Calculated properties

[rev-vdW-DF2] Al(CH3CH(CH2)CH3)3 adsorbed on Al-terminated θ-CuAl2(001) precovered with 1.6 CH3CH(CH2)CH3 per nm², supercell area of 1.83 nm² (remark: the layer rearranges into a lower form than its reference; an adsorbed state may be short-lived; it may split as it lands): shortest Al(adsorbate)–Al(surface) bond length = 2.71 Å, minimum adsorbate–surface C–Al distance = 2.21 Å, longest Al-C bond length in the adsorbate = 2.28 Å, r_max(C–C), adsorbate-internal bonds = 1.55 Å
[rev-vdW-DF2] Al(CH3CH(CH2)CH3)Br surface species on Al3Sc(111) whose outermost layer consists of Al and Sc atoms: shortest Al(adsorbate)–Al(surface) bond length = 2.63 Å, minimum adsorbate–surface Al–Sc distance = 3.03 Å, minimum adsorbate–surface Br–Sc distance = 2.77 Å, Al–Br bond distance in the adsorbate = 2.48 Å, Al–C bond distance in the adsorbate = 1.99 Å, r_max(C–C), adsorbate-internal bonds = 1.54 Å